Computed values

DFT-PBEsol run on Cu3Zr2Zn [P-3m1] finished: D_calc = 7.866 g/cm^3, mean nearest-neighbor separation = 2.646 Å, length of lattice vector a = 4.417 Å, c = 5.478 Å, mean bond length at the Zr site for 8-fold coordination = 2.707 Å, mean bond length at the Zn site for 8-fold coordination = 2.767 Å
DFT-PBEsol run on Pb4TeS3 [Pm-3m] finished: D_calc = 7.867 g/cm^3, mean nearest-neighbor separation = 3.028 Å, length of lattice vector a = 6.057 Å, mean bond length at the S site for 6-fold coordination = 3.028 Å, mean bond length at the Te site for 6-fold coordination = 3.028 Å
DFT-r2SCAN run on monoclinic Ge4Si2Ti2W [C2] finished: D_calc = 7.769 g/cm^3, mean nearest-neighbor separation = 2.593 Å, length of lattice vector a = 4.826 Å, lattice parameter b = 8.374 Å, c = 6.625 Å, β (conventional cell) = 90.17 deg
DFT-PBE run on TaHfCo3Ga [P-6m2] finished: D_calc = 12.17 g/cm^3, mean nearest-neighbor separation = 2.533 Å, length of lattice vector a = 4.972 Å, c = 7.724 Å, mean bond length at the Hf site for 16-fold coordination = 2.898 Å